Calculated properties

formula  system  method  IAO net charge q(W) of the central atom [e]  intrinsic atomic orbital (IAO) charge of the departing oxygen [e]
hydrolysis TS of the W-O bond in the WO3 cluster model WO2(OH)-OWO2OH, solvated in water  6 further explicit waters, in pure water, hydrolysis; at this point: W-O breaks  ωB97M-V/SMD//B3LYP-D4  2.10  -0.80